First-principles data

| compound | system | theory | remark | result |
|---|---|---|---|---|
| amorphous SiO2 with 4.1 OH per 100 Å² of surface | reaction O-H* + Mo(PhEt)2 → O-Mo(PhEt)(PhEt·H)* (Mo(PhEt)2 = bis(ethylbenzene)molybdenum), 1.45 nm² of surface per supercell | optB88-vdW//r²SCAN+rVV10 | r2SCAN+rVV10 missed its lab check on barriers; a lower path may exist; an approximate top, which may be no true saddle; one patch of a glass that a learned potential made; the slab has a lower form | ΔE‡ (from the adsorbed state) 0.96 eV; apparent activation energy relative to the separated reactants -0.50 eV |
| hydrogen-terminated silicon (111) with one Si-H bond per top-layer atom | etch step (*Si)SiH(OH)2 + HF(g) → *SiH + SiHF(OH)2(g) (HF breaking the last Si-Si back bond), simulation box with 1.15 nm² in-plane area | RPBE//r²SCAN+rVV10 | r2SCAN+rVV10 missed its lab check on barriers | intrinsic activation barrier (referenced to the adsorbed reactants) 1.57 eV; ETS (relative to separated reactants) 1.36 eV; reverse barrier from the adsorbed products 2.78 eV |